Computed values

Crystal; Space group; System; Method; Remark; Result
In3MoS2; #187; -; r2SCAN+rVV10; -; energy of formation -0.45 eV/atom
Sr2CaNb4O8Te; #11; -; r²SCAN; -; volume 15.3 Å³/atom
Y2Fe3Al; #166; -; r²SCAN; -; computed band gap 0.00 eV
Zr5Mo; #12; (111) surface; r²SCAN; -; work function 3.53 eV
LiNiPdSb; #129; -; r2SCAN with the coupling to phonons; -; Sommerfeld coefficient γ in r2SCAN 6.46 mJ/(mol K²)
BaNb6S8; #174; -; PBEsol; -; volume 17.7 Å³/atom
LuBN2; P21; (100) surface; r²SCAN; -; surface energy 1.29 J/m2
KSnS2; P63/mmc; wavelength: 633, thickness: 10; r2SCAN, for the best-conducting or the mean polarisation; -; "energy of the lowest plasmon for the best-conducting or the mean polarisation 1.24 eV; photon energy at which transitions between bands give an ε2 of 1 for the best-conducting or the mean polarisation 2.18 eV"
CoMnCr4O8; #216; -; r2SCAN+U; -; net moment 0.29 μB/atom
Ca2Zr2N3; R-3m; -; optB86b-vdW; -; energy of formation -1.55 eV/atom
ScNb4C4H; I4/m; -; r²SCAN; -; volume 11.5 Å³/atom
WBSe3; #164; carriers: holes; PBEsol, with the gap widened to HSE06's; -; "electronic permittivity with the gap widened to HSE06's 10.2; static permittivity with the gap widened to HSE06's 10.5"
TlBa2PbO6; #53; -; r2SCAN+rVV10; -; "energy above competing phases 78 meV/atom; states at Fermi level 0.28 per eV per atom"
Li3Hf3Ta2Co5Ge5; #160; -; r2SCAN+rVV10; -; bulk modulus 169 GPa
Ga2Al3B3O12; #14; -; HSE06; -; computed band gap 6.51 eV
monoclinic Co4Al13; C2/m; gap: HSE06; an index that was given by hand; with an index that was given by hand; "mask's difference in best focus between two pitches 6.7 nm; thickness for an optical density of 3 at 193 nm 40 nm; contrast of the mask's dense lines 93.5 %; film's refractive index n at 193 nm 2.00; film's extinction coefficient k at 193 nm 2.64"